Sr2CuSbS5 (Cmc21) was studied in r2SCAN shifted to the HSE06 gap, where its refractive index at 589 nm (along a) equals 2.24, its refractive index at 589 nm (along b) equals 2.23 and its refractive index at 589 nm (along c) equals 2.57. Na2BiInO4 (P2/m) was studied in r2SCAN shifted to the HSE06 gap, where its refractive index at 589 nm (perpendicular to the ab plane) equals 2.10, its refractive index at 589 nm (along b) equals 2.23 and its refractive index at 589 nm (along a) equals 2.29. Within r2SCAN+rVV10 shifted to the HSE06 gap, C8H6BrN (P-1) is found to have a refractive index at 589 nm (at 22° from a) of 1.55, a refractive index at 589 nm (at 25° from b) of 1.90 and a refractive index at 589 nm (at 39° from c) of 2.13. CaSiN2 (Pna21) was studied in r2SCAN shifted to the HSE06 gap, where its refractive index at 589 nm (along a) equals 2.11, its refractive index at 589 nm (along b) equals 2.10 and its refractive index at 589 nm (along c) equals 2.09. Within r2SCAN shifted to the HSE06 gap, Ra4ScWReO12 (R3m) is found to have a refractive index at 589 nm (across c) of 2.30 and a refractive index at 589 nm (along c) of 2.24. Within r2SCAN shifted to the HSE06 gap, AgPbBiF6 (P-31c) is found to have a refractive index at 589 nm (across c) of 1.74 and a refractive index at 589 nm (along c) of 1.71. SrHgRuO5 (P63/m) was studied in r2SCAN shifted to the HSE06 gap, where its refractive index at 589 nm (across c) equals 2.43 and its refractive index at 589 nm (along c) equals 2.32. Within r2SCAN shifted to the HSE06 gap, Bi3GaO6 (Cmc21) is found to have a refractive index at 589 nm (along a) of 2.44, a refractive index at 589 nm (along b) of 2.39 and a refractive index at 589 nm (along c) of 2.42. RbAc2PaS6 (R3) was studied in r2SCAN+rVV10 shifted to the HSE06 gap, where its refractive index at 589 nm (across c) equals 2.30 and its refractive index at 589 nm (along c) equals 2.28. Cs2Ni2PdS4 (Fmmm) was studied in r2SCAN+rVV10 shifted to the HSE06 gap, where its refractive index at 589 nm (along a) equals 2.68, its refractive index at 589 nm (along b) equals 2.83 and its refractive index at 589 nm (along c) equals 2.60. Within r2SCAN shifted to the HSE06 gap, Gd2HfS5 (Pnma) is found to have a refractive index at 589 nm (along a) of 3.02, a refractive index at 589 nm (along b) of 3.08 and a refractive index at 589 nm (along c) of 3.02. Within r2SCAN+rVV10 shifted to the HSE06 gap, C4H10ClNO (P-1) is found to have a refractive index at 589 nm (nearly perpendicular to the ac plane) of 1.59, a refractive index at 589 nm (at 48° from c) of 1.61 and a refractive index at 589 nm (at 33° from a) of 1.62. Within r2SCAN shifted to the HSE06 gap, KMgH2F (P4/mmm) is found to have a refractive index at 589 nm (across c) of 1.68 and a refractive index at 589 nm (along c) of 1.59. MgCdTe2 (P3m1) was studied in r2SCAN shifted to the HSE06 gap + SOC, where its refractive index at 589 nm (across c) equals 3.11 and its refractive index at 589 nm (along c) equals 3.34. Within r2SCAN shifted to the HSE06 gap, AcAuAsH (P3m1) is found to have a refractive index at 589 nm (across c) of 3.84 and a refractive index at 589 nm (along c) of 3.74. Within r2SCAN+rVV10 shifted to the HSE06 gap, BiN3S4Cl4 (P-1) is found to have a refractive index at 589 nm (at 11° from b) of 1.90, a refractive index at 589 nm (at 44° from c) of 2.31 and a refractive index at 589 nm (at 41° from a) of 2.48.